Simulation summary

Task: estimate the MACE-MPA-0 (machine-learned potential) result for ordered SrPb2Te0.5Se2.5 in No. 12.
Answer: ΔEf -1.0 eV atom⁻¹

Task: estimate the SOGGA11 result for an Au dopant on a Co site (next to 6 Co and 6 Ru) in Ru2IrCo2 in No. 160 (25% Au substitution) (remark: doubtful).
Answer: total spin moment ms of the cell 2.687 μB

Q: What does evGW0@r2SCAN give for Bi3InO6 in No. 148?
A: The calculated widest DOS gap near the Fermi level EF is 3.335 eV and the calculated energy of the lowest unoccupied state relative to the highest occupied state is 3.335 eV.

Task: estimate the HISS result for Pd3Cu2 in No. 12 (remark: doubtful: the k-mesh, or the interpolation on it, may be too coarse).
Answer: DOS within ~0.4 eV of EF 0.497 states/eV per atom

Q: What does hybrid DFT (HSE06) give for ordered Sr0.5Ca0.5Se2 in No. 125?
A: The calculated energy band gap is 1.4 eV.

Task: estimate the PET-OMat-S (machine-learned potential) result for PtNiGa in No. 2.
Answer: volume 14 Å³ per atom

Q: What does BEEF-vdW give for S substituting for I (site 2 of 2) in InSnI3 in Cmcm (1 in 18)?
A: The calculated energy of the lowest unoccupied state relative to the highest occupied state is 0.254 eV.

Q: What does GFN1-xTB (tight binding) give for SnGe11 in No. 6?
A: The DOS within ~0.4 eV of EF is 0.075 states/eV per atom.